Q: What does r2SCAN+rVV10 give for C22H18CoN2O10 [P-1]?
A: The elastic tensor component C11 is 32.6 GPa, the elastic tensor component C12 is 22.6 GPa, the elastic tensor component C13 is 22.3 GPa, the elastic tensor component C22 is 80.5 GPa, the elastic tensor component C23 is 56.7 GPa and the elastic tensor component C33 is 107 GPa.

Q: What does r2SCAN+rVV10 give for Rb2NaTmCl6 [No. 225]?
A: The Vzz at the Rb nucleus is 0.00 ×10²¹ V/m², the Vzz at the Na nucleus is 0.00 ×10²¹ V/m², the Vzz at the Tm nucleus is 0.00 ×10²¹ V/m², the Vzz at the Cl nucleus is 2.90 ×10²¹ V/m², the ηQ(Cl) is 0.00 and the size of the Cl NMR quadrupolar coupling CQ is 5.74 MHz.

Q: What does r2SCAN+rVV10 shifted to the HSE06 gap give for C5H5NO4S [No. 19]?
A: The n∞ is 1.76, the high-frequency dielectric constant is 3.10, the 589 nm refractive index is 1.80, the double refraction at long wavelengths is 0.306, the 589 nm birefringence is 0.342 and the Abbe's number is 29.

Task: estimate the r2SCAN result for Cm3Re2O10 [No. 12].
Answer: O 2p orbital occupancy per atom 4.8 and barycentre of the filled part of the O 2p band referenced to the valence band edge Ev -4.26 eV

Task: estimate the r2SCAN shifted to the HSE06 gap result for RaGe6N8 [No. 44].
Answer: a-axis refractive index at 589 nm 2.23, nb(589 nm) 2.30 and index of refraction along c at a wavelength of 589 nm 2.24

Task: estimate the r2SCAN result for Ba2CaAu4Ge3 [No. 115].
Answer: mean net atomic charge of Ba from Bader analysis 1.30 e, mean net atomic charge of Ca from Bader analysis 1.36 e, mean net atomic charge of Au from Bader analysis -0.89 e and mean net atomic charge of Ge from Bader analysis -0.13 e

Task: estimate the r2SCAN result for SrCoZn2Ga [No. 123].
Answer: mean Bader atomic volume of strontium 19.4 Å^3, mean Bader atomic volume of cobalt 16.0 Å^3, mean Bader atomic volume of zinc 20.6 Å^3 and mean Bader atomic volume of gallium 22.4 Å^3

Task: estimate the r2SCAN+rVV10 result for C12H14N2O [No. 4].
Answer: N 2p orbital occupancy per atom 3.4 and barycentre of the filled part of the N 2p band referenced to the valence band edge Ev -4.53 eV

Task: estimate the HSE06 result for Na2BaMnF6 [No. 146].
Answer: calculated band gap 5.18 eV

Q: What does r2SCAN give for MnPt8Al2 [C2/m]?
A: The Mn-3d N(EF) per eV per Mn atom is 0.25, the Pt-5d N(EF) per eV per Pt atom is 0.68 and the Al-3p N(EF) per eV per Al atom is 0.18.

Task: estimate the r2SCAN result for Y4Ni3Pt [No. 6].
Answer: imaginary part of the interband dielectric function at 3 eV 11 and imaginary part of the interband dielectric function at 5 eV 6.3

Q: What does r2SCAN give for Ni2In9 [No. 10]?
A: The R(450 nm) is 75 %, the R(550 nm) is 74 %, the R(633 nm) is 75 % and the R(650 nm) is 75 %.

Task: estimate the r2SCAN result for ZrNbAu2Ge4 [P4mm].
Answer: electronic DOS at the Fermi energy 0.25 per eV per atom

Q: What does r2SCAN give for La2Fe5Si4 [No. 69]?
A: The elastic tensor component C44 is 86.2 GPa, the elastic tensor component C55 is 73.6 GPa and the elastic tensor component C66 is 57.9 GPa.

Q: What does r2SCAN+rVV10 give for C8H20I4N4Zn [No. 2]?
A: The Vzz at the Zn nucleus is 4.42 ×10²¹ V/m², the ηQ(Zn) is 0.12, the size of the Zn NMR quadrupolar coupling CQ is 13.0 MHz and the maximum zinc nuclear quadrupole resonance (NQR) frequency is 3.90 MHz.

Task: estimate the r2SCAN+rVV10 result for MgGaAlTe2Se2 [No. 5].
Answer: electron effective mass for density of states calculations 0.37 m_e, effective conduction band density of states (300 K) 5.6e+18 cm^-3, energy offset of the second conduction band from the first 0.63 eV, hole effective mass mp* 0.67 m_e, hole DOS effective mass 1.7 m_e and 300 K effective density of valence-band states NV 5.5e+19 cm^-3

Task: estimate the r2SCAN+rVV10 result for Ba6SeS5 [No. 12].
Answer: B/G ratio 1.75, longitudinal sound velocity 4.25 km s⁻¹, transverse sound velocity 2.42 km s⁻¹, average elastic wave velocity vm 2.69 km s⁻¹, Debye temperature θD 249 K and κ_min 0.49 W m⁻¹ K⁻¹

Q: What does r2SCAN give for NbWCrMn [F-43m] (remark: metallic, and in good metals electrons carry most of the heat)?
A: The B/G ratio is 2.18, the longitudinal sound velocity is 6.09 km s⁻¹, the transverse sound velocity is 3.25 km s⁻¹, the average elastic wave velocity vm is 3.63 km s⁻¹, the Debye temperature θD is 450 K and the κ_min is 1.2 W m⁻¹ K⁻¹.

Task: estimate the r2SCAN result for HfFeRuSi [F-43m].
Answer: average electron effective mass 1.20 m_e

Task: estimate the r2SCAN result for Sc3Cu4 [No. 139].
Answer: maximum sphere-projected spin moment 0.30 Bohr magnetons

Q: What does r2SCAN give for VNi6Pt [No. 187]?
A: The d ln M/d ln V is 7.77 and the bulk modulus is 216 GPa.

Q: What does r2SCAN+rVV10 give for Rb2AgICl4 [No. 15]?
A: The mean net atomic charge of Rb from Bader analysis is 0.87 e, the mean net atomic charge of Ag from Bader analysis is 0.55 e, the mean net atomic charge of I from Bader analysis is 0.35 e and the mean net atomic charge of Cl from Bader analysis is -0.66 e.

Q: What does r2SCAN+rVV10 give for Ba2RhAuN [No. 123]?
A: The unscreened Drude plasma frequency ħω_p is 4.33 eV, the lowest of the three principal unscreened plasma energies is 3.27 eV, the lowest plasmon frequency is 10.41 eV, the solar absorptance αs (opaque) is 53 %, the visible light transmittance of a 10 nm film is 45 % and the hyperbolic bandwidth is 0.22 eV.

Task: estimate the r2SCAN+rVV10 result for Tl3DyAc2Te6 [No. 12].
Answer: average electron effective mass 0.67 m_e